{"formula": "MoSn2S2", "sg": "No. 187", "xc": "r2SCAN+rVV10", "transport spin polarisation Pt (negative for minority spin) [%]": 0.0, "rms group velocity of electrons at the Fermi energy [10⁵ m/s]": 11.60, "ħω_p (minimum over directions) [eV]": 0.10, "resistivity–mean free path product [10⁻¹⁶ Ω m²]": 20.2, "resistivity × electron MFP, best axis [10⁻¹⁶ Ω m²]": 13.5, "free-carrier plasma frequency along the direction where it is highest [eV]": 6.98}
{"formula": "Y3CI4", "sg": "No. 12", "xc": "r2SCAN+rVV10", "transport spin polarisation Pt (negative for minority spin) [%]": 0.0, "rms group velocity of electrons at the Fermi energy [10⁵ m/s]": 3.20, "ħω_p (minimum over directions) [eV]": 0.48, "resistivity–mean free path product [10⁻¹⁶ Ω m²]": 60.6, "resistivity × electron MFP, best axis [10⁻¹⁶ Ω m²]": 22.5, "product of bulk resistivity and mean free path along the least favourable axis [10⁻¹⁶ Ω m²]": 594.4}
{"formula": "NiK2H5", "sg": "No. 123", "xc": "r2SCAN+rVV10", "transport spin polarisation Pt (negative for minority spin) [%]": 0.0, "rms group velocity of electrons at the Fermi energy [10⁵ m/s]": 6.39, "ħω_p (minimum over directions) [eV]": 0.79, "resistivity–mean free path product [10⁻¹⁶ Ω m²]": 49.7, "resistivity × electron MFP, best axis [10⁻¹⁶ Ω m²]": 19.9, "product of bulk resistivity and mean free path along the least favourable axis [10⁻¹⁶ Ω m²]": 195.7}
{"formula": "Bi2Rh3S2", "sg": "No. 12", "xc": "r²SCAN", "transport spin polarisation Pt (negative for minority spin) [%]": 0.0, "ħω_p (minimum over directions) [eV]": 1.83, "free-carrier plasma frequency along the direction where it is highest [eV]": 2.96, "resistivity–mean free path product [10⁻¹⁶ Ω m²]": 34.4, "resistivity × electron MFP, best axis [10⁻¹⁶ Ω m²]": 24.6, "product of bulk resistivity and mean free path along the least favourable axis [10⁻¹⁶ Ω m²]": 61.3}
{"formula": "TaNi2TeSe", "sg": "Pnma", "xc": "r2SCAN+rVV10", "transport spin polarisation Pt (negative for minority spin) [%]": 0.0, "rms group velocity of electrons at the Fermi energy [10⁵ m/s]": 3.22, "ħω_p (minimum over directions) [eV]": 0.57, "resistivity–mean free path product [10⁻¹⁶ Ω m²]": 21.7, "resistivity × electron MFP, best axis [10⁻¹⁶ Ω m²]": 14.3, "product of bulk resistivity and mean free path along the least favourable axis [10⁻¹⁶ Ω m²]": 376.1}
{"formula": "Al2ZnRh3", "sg": "No. 164", "xc": "r²SCAN", "transport spin polarisation Pt (negative for minority spin) [%]": 0.0}
{"formula": "Y4BCF", "sg": "No. 166", "xc": "r²SCAN", "transport spin polarisation Pt (negative for minority spin) [%]": 0.0, "ħω_p (minimum over directions) [eV]": 0.20, "free-carrier plasma frequency along the direction where it is highest [eV]": 2.14, "resistivity–mean free path product [10⁻¹⁶ Ω m²]": 49.4, "resistivity × electron MFP, best axis [10⁻¹⁶ Ω m²]": 33.2, "rms group velocity of electrons at the Fermi energy [10⁵ m/s]": 2.80}
{"formula": "Tl3Sc5", "sg": "No. 193", "xc": "r²SCAN", "transport spin polarisation Pt (negative for minority spin) [%]": 0.0, "ħω_p (minimum over directions) [eV]": 1.60, "free-carrier plasma frequency along the direction where it is highest [eV]": 1.61, "resistivity–mean free path product [10⁻¹⁶ Ω m²]": 31.6, "resistivity × electron MFP, best axis [10⁻¹⁶ Ω m²]": 31.5, "product of bulk resistivity and mean free path along the least favourable axis [10⁻¹⁶ Ω m²]": 31.7}
{"formula": "Sr2C2I", "sg": "No. 15", "xc": "r²SCAN", "transport spin polarisation Pt (negative for minority spin) [%]": 0.0, "ħω_p (minimum over directions) [eV]": 1.50, "free-carrier plasma frequency along the direction where it is highest [eV]": 2.74, "resistivity–mean free path product [10⁻¹⁶ Ω m²]": 31.9, "resistivity × electron MFP, best axis [10⁻¹⁶ Ω m²]": 24.8, "product of bulk resistivity and mean free path along the least favourable axis [10⁻¹⁶ Ω m²]": 59.5}
{"formula": "Y2Ni2I", "sg": "P63/mmc", "xc": "r2SCAN+rVV10", "transport spin polarisation Pt (negative for minority spin) [%]": 15, "rms group velocity of electrons at the Fermi energy [10⁵ m/s]": 2.21, "ħω_p (minimum over directions) [eV]": 1.01, "resistivity–mean free path product [10⁻¹⁶ Ω m²]": 27.4, "resistivity × electron MFP, best axis [10⁻¹⁶ Ω m²]": 20.0, "product of bulk resistivity and mean free path along the least favourable axis [10⁻¹⁶ Ω m²]": 105.0}
{"formula": "Y2La3Si3", "sg": "No. 193", "xc": "r²SCAN", "transport spin polarisation Pt (negative for minority spin) [%]": -6, "ħω_p (minimum over directions) [eV]": 1.86, "free-carrier plasma frequency along the direction where it is highest [eV]": 2.19, "resistivity–mean free path product [10⁻¹⁶ Ω m²]": 36.0, "resistivity × electron MFP, best axis [10⁻¹⁶ Ω m²]": 29.7, "product of bulk resistivity and mean free path along the least favourable axis [10⁻¹⁶ Ω m²]": 40.2}
{"formula": "Ta2BeSe2", "sg": "No. 164", "xc": "r²SCAN", "transport spin polarisation Pt (negative for minority spin) [%]": 0.0, "ħω_p (minimum over directions) [eV]": 1.06, "free-carrier plasma frequency along the direction where it is highest [eV]": 3.25, "resistivity–mean free path product [10⁻¹⁶ Ω m²]": 31.7, "resistivity × electron MFP, best axis [10⁻¹⁶ Ω m²]": 22.2, "product of bulk resistivity and mean free path along the least favourable axis [10⁻¹⁶ Ω m²]": 218.5}
{"formula": "Pt4PaTh2", "sg": "No. 122", "xc": "r²SCAN", "transport spin polarisation Pt (negative for minority spin) [%]": 0.0, "ħω_p (minimum over directions) [eV]": 1.96, "free-carrier plasma frequency along the direction where it is highest [eV]": 2.36, "resistivity–mean free path product [10⁻¹⁶ Ω m²]": 24.4, "resistivity × electron MFP, best axis [10⁻¹⁶ Ω m²]": 19.0, "product of bulk resistivity and mean free path along the least favourable axis [10⁻¹⁶ Ω m²]": 28.5}
{"formula": "Cd5Au3Ti4", "sg": "No. 123", "xc": "r2SCAN+rVV10", "transport spin polarisation Pt (negative for minority spin) [%]": 0.0, "rms group velocity of electrons at the Fermi energy [10⁵ m/s]": 5.80, "ħω_p (minimum over directions) [eV]": 3.13, "resistivity–mean free path product [10⁻¹⁶ Ω m²]": 19.7, "resistivity × electron MFP, best axis [10⁻¹⁶ Ω m²]": 18.1, "product of bulk resistivity and mean free path along the least favourable axis [10⁻¹⁶ Ω m²]": 24.0}
{"formula": "NbBiS2", "sg": "No. 194", "xc": "GGA-PBEsol", "transport spin polarisation Pt (negative for minority spin) [%]": 0.0}
{"formula": "La3Ge3I2", "sg": "C2/m", "xc": "r2SCAN+rVV10", "transport spin polarisation Pt (negative for minority spin) [%]": 0.0, "rms group velocity of electrons at the Fermi energy [10⁵ m/s]": 3.58, "ħω_p (minimum over directions) [eV]": 0.82, "resistivity–mean free path product [10⁻¹⁶ Ω m²]": 59.1, "resistivity × electron MFP, best axis [10⁻¹⁶ Ω m²]": 27.2, "product of bulk resistivity and mean free path along the least favourable axis [10⁻¹⁶ Ω m²]": 206.3}
{"formula": "Heusler GaVRu2", "xc": "r²SCAN", "transport spin polarisation Pt (negative for minority spin) [%]": 0.0, "ħω_p (minimum over directions) [eV]": 2.13, "free-carrier plasma frequency along the direction where it is highest [eV]": 2.13, "resistivity–mean free path product [10⁻¹⁶ Ω m²]": 46.0, "resistivity × electron MFP, best axis [10⁻¹⁶ Ω m²]": 46.0, "product of bulk resistivity and mean free path along the least favourable axis [10⁻¹⁶ Ω m²]": 46.0}
{"formula": "MnCu2Sb", "sg": "No. 166", "xc": "r²SCAN", "transport spin polarisation Pt (negative for minority spin) [%]": 0.0, "ħω_p (minimum over directions) [eV]": 4.62, "free-carrier plasma frequency along the direction where it is highest [eV]": 6.07, "resistivity–mean free path product [10⁻¹⁶ Ω m²]": 12.5, "resistivity × electron MFP, best axis [10⁻¹⁶ Ω m²]": 9.5, "product of bulk resistivity and mean free path along the least favourable axis [10⁻¹⁶ Ω m²]": 14.9}
{"formula": "PtPdLi2", "sg": "No. 58", "xc": "r2SCAN+rVV10", "transport spin polarisation Pt (negative for minority spin) [%]": 0.0, "rms group velocity of electrons at the Fermi energy [10⁵ m/s]": 8.49, "ħω_p (minimum over directions) [eV]": 3.24, "resistivity–mean free path product [10⁻¹⁶ Ω m²]": 10.3, "resistivity × electron MFP, best axis [10⁻¹⁶ Ω m²]": 6.8, "product of bulk resistivity and mean free path along the least favourable axis [10⁻¹⁶ Ω m²]": 35.7}
{"formula": "L12 TiCo3", "sg": "Pm-3m", "xc": "GGA-PBE", "transport spin polarisation Pt (negative for minority spin) [%]": -51, "majority-minus-minority spin difference in the squared Drude plasma frequency Δ(ω_p²) [eV²]": -11.1}
{"formula": "BaGe", "sg": "No. 63", "xc": "r2SCAN+rVV10", "transport spin polarisation Pt (negative for minority spin) [%]": 0.0, "rms group velocity of electrons at the Fermi energy [10⁵ m/s]": 4.03, "ħω_p (minimum over directions) [eV]": 0.94, "resistivity–mean free path product [10⁻¹⁶ Ω m²]": 71.1, "resistivity × electron MFP, best axis [10⁻¹⁶ Ω m²]": 42.4, "product of bulk resistivity and mean free path along the least favourable axis [10⁻¹⁶ Ω m²]": 182.3}
{"formula": "Co2Mg3Ge3", "sg": "No. 63", "xc": "r²SCAN", "transport spin polarisation Pt (negative for minority spin) [%]": 0.0, "ħω_p (minimum over directions) [eV]": 2.46, "free-carrier plasma frequency along the direction where it is highest [eV]": 4.57, "resistivity–mean free path product [10⁻¹⁶ Ω m²]": 18.8, "resistivity × electron MFP, best axis [10⁻¹⁶ Ω m²]": 10.7, "product of bulk resistivity and mean free path along the least favourable axis [10⁻¹⁶ Ω m²]": 31.8}
{"formula": "Pd5Ba4Si3", "sg": "No. 146", "xc": "r²SCAN", "transport spin polarisation Pt (negative for minority spin) [%]": 0.0, "ħω_p (minimum over directions) [eV]": 2.03, "free-carrier plasma frequency along the direction where it is highest [eV]": 2.33, "resistivity–mean free path product [10⁻¹⁶ Ω m²]": 29.6, "resistivity × electron MFP, best axis [10⁻¹⁶ Ω m²]": 27.3, "product of bulk resistivity and mean free path along the least favourable axis [10⁻¹⁶ Ω m²]": 35.6}
{"formula": "IrScGe", "sg": "No. 46", "xc": "r²SCAN", "transport spin polarisation Pt (negative for minority spin) [%]": 0.0, "ħω_p (minimum over directions) [eV]": 1.08, "free-carrier plasma frequency along the direction where it is highest [eV]": 5.00, "resistivity–mean free path product [10⁻¹⁶ Ω m²]": 23.1, "resistivity × electron MFP, best axis [10⁻¹⁶ Ω m²]": 9.4, "product of bulk resistivity and mean free path along the least favourable axis [10⁻¹⁶ Ω m²]": 133.6}